Calculated properties

At the HSE06 level, K$_{3}$SbO$_{4}$ [P$\bar{4}$3n] (-4.5% biaxial strain parallel to (001)) shows a density of 3.208 g/cm³, a mean distance to the nearest neighbour of 2.143 Å, a shortest distance from K to its first shell of neighbours of 2.575 Å, a longest distance from K to its first shell of neighbours of 2.723 Å and a strain normal to the (001) plane of 2.695 %. At the r2SCAN+D3(BJ) level, Pt$_{2}$Ti$_{2}$VS$_{10}$ [P$\bar{3}$m1] shows a density of 5.032 g/cm³, a mean distance to the nearest neighbour of 2.397 Å, a lattice constant a of 3.444 Å, a lattice constant c of 27.54 Å and a mean distance from the Ti site to its 6 nearest neighbours of 2.426 Å. According to r²SCAN, Al$_{4}$CuIr$_{3}$ [I4/mmm] (ordered, space group I4/mmm, 50% unlike pairs) has a density of 11.62 g/cm³, a mean distance to the nearest neighbour of 2.575 Å, a lattice constant a of 4.181 Å and a lattice constant c of 24.45 Å. According to PBEsol, PdErAs$_{2}$ [P4/nmm] (remark: not the ground state) has a density of 9.452 g/cm³, a mean distance to the nearest neighbour of 2.720 Å, a lattice constant a of 3.978 Å, a lattice constant c of 9.405 Å and a mean distance from the Er site to its 12 nearest neighbours of 3.037 Å. At the r²SCAN level, InNi$_{2}$Nb$_{2}$ [P4/mbm] shows a density of 8.994 g/cm³, a mean distance to the nearest neighbour of 2.547 Å, a lattice constant a of 6.933 Å, a lattice constant c of 3.212 Å and a mean distance from the Ni site to its 11 nearest neighbours of 2.723 Å. According to r2SCAN+D3(BJ), W2Ta2S5Te3 [P3m1] has a density of 8.258 g/cm³, a mean distance to the nearest neighbour of 2.521 Å, a lattice constant a of 3.372 Å, a lattice constant c of 26.00 Å and a mean distance from the Ta site to its 6 nearest neighbours of 2.606 Å. At the PBEsol level, Ni$_{2}$Se$_{3}$ [R$\bar{3}$] shows a density of 7.099 g/cm³, a mean distance to the nearest neighbour of 2.381 Å, a lattice constant a of 6.196 Å, a lattice constant c of 14.96 Å and a mean distance from the Ni site to its 6 nearest neighbours of 2.410 Å. According to r²SCAN, Li4MnVAs3O12 [P1] has a density of 3.588 g/cm³, a lattice constant a of 8.573 Å, a lattice constant b of 8.577 Å and a lattice constant c of 9.367 Å. According to PBEsol, NiRhVTi$_{5}$ [Pmm2] has a density of 6.487 g/cm³, a mean distance to the nearest neighbour of 2.467 Å, a lattice constant a of 4.893 Å, a lattice constant b of 4.913 Å, a lattice constant c of 4.812 Å and a mean distance from the Ti site to its 14 nearest neighbours of 2.832 Å. At the r²SCAN level, Pb$_{4}$Ni$_{2}$Pt [R$\bar{3}$m] shows a density of 12.55 g/cm³, a mean distance to the nearest neighbour of 2.720 Å, a lattice constant a of 4.332 Å, a lattice constant c of 27.86 Å and a mean distance from the Pb site to its first shell of neighbours of 2.985 Å. At the HSE06 level, Pb4SSeTe2 [Pmm2, orthorhombic] shows a density of 7.920 g/cm³ and a mean distance to the nearest neighbour of 3.062 Å. At the rev-vdW-DF2 level, H3Te2 [P1] shows a density of 4.207 g/cm³, a mean distance to the nearest neighbour of 1.701 Å, a lattice constant a of 4.649 Å, a lattice constant b of 7.045 Å and a mean distance from the Te site to its first shell of neighbours of 1.701 Å. According to PBEsol, NiPdFeV [P2/m] has a density of 9.197 g/cm³, a mean distance to the nearest neighbour of 2.543 Å, a lattice constant a of 4.512 Å, a lattice constant b of 2.582 Å, a lattice constant c of 4.530 Å and a β of the conventional cell of 111.5 °. According to r²SCAN, cubic perovskite AlLaO$_{3}$ (-1% biaxial strain parallel to (001)) has a density of 6.638 g/cm³, a mean distance to the nearest neighbour of 2.035 Å, a shortest distance from O to its first shell of neighbours of 1.873 Å, a longest distance from O to its first shell of neighbours of 1.906 Å and a strain normal to the (001) plane of 0.765 %. Experimentally, unstrained AlLaO3 (rhombohedral perovskite, R-3c) has a density of 6.51 g/cm³. At the r2SCAN+rVV10 level, MnCa$_{2}$Cl$_{6}$ [R$\bar{3}$] shows a density of 2.499 g/cm³, a mean distance to the nearest neighbour of 2.591 Å, a lattice constant a of 6.812 Å, a lattice constant c of 17.25 Å and a mean distance from the Cl site to its 3 nearest neighbours of 2.674 Å. At the r²SCAN level, Pd$_{4}$Au [Immm] shows a density of 13.40 g/cm³, a mean distance to the nearest neighbour of 2.759 Å, a lattice constant a of 2.802 Å, a lattice constant b of 3.927 Å, a lattice constant c of 14.03 Å and a shortest distance from Au to another atom of 2.802 Å. At the PBEsol level, HfTe$_{2}$ [I$\bar{4}$2d] shows a density of 6.533 g/cm³, a mean distance to the nearest neighbour of 2.723 Å, a lattice constant a of 6.210 Å, a lattice constant c of 11.43 Å and a mean distance from the Hf site to its 4 nearest neighbours of 2.723 Å. At the r²SCAN level, Ru$_{3}$TiNbV [P4mm] shows a density of 9.408 g/cm³, a mean distance to the nearest neighbour of 2.605 Å, a lattice constant a of 3.001 Å, a lattice constant c of 9.701 Å and a mean distance from the Ti site to its 12 nearest neighbours of 2.748 Å. According to r²SCAN, Ag$_{3}$Na$_{3}$As$_{2}$ [R$\bar{3}$m] has a density of 4.868 g/cm³, a mean distance to the nearest neighbour of 2.776 Å, a lattice constant a of 5.608 Å, a lattice constant c of 20.38 Å and a mean distance from the Na site to its first shell of neighbours of 3.478 Å. At the HSE06 level, BiNaS$_{2}$ [Pm] shows a density of 5.089 g/cm³ and a mean distance to the nearest neighbour of 2.743 Å. At the r²SCAN level, TiSc$_{2}$N$_{3}$ [Cmcm] shows a density of 4.675 g/cm³, a mean distance to the nearest neighbour of 2.161 Å, a lattice constant a of 4.399 Å, a lattice constant b of 13.18 Å and a lattice constant c of 4.406 Å. According to r²SCAN, Pt$_{6}$HfY [Amm2] has a density of 17.99 g/cm³, a mean distance to the nearest neighbour of 2.807 Å, a lattice constant a of 8.098 Å, a lattice constant b of 5.724 Å and a lattice constant c of 17.18 Å. According to r²SCAN, W$_{8}$Ta$_{2}$Al [C2/m] has a density of 17.38 g/cm³, a mean distance to the nearest neighbour of 2.716 Å, a lattice constant a of 16.16 Å, a lattice constant b of 3.190 Å, a lattice constant c of 7.145 Å and a β of the conventional cell of 105.2 °. According to PBEsol, InMg$_{3}$Te$_{4}$ [Cmmm] has a density of 5.411 g/cm³, a mean distance to the nearest neighbour of 2.965 Å, a lattice constant a of 8.478 Å, a lattice constant b of 11.99 Å, a lattice constant c of 4.214 Å and a mean distance from the In site to its 6 nearest neighbours of 3.046 Å.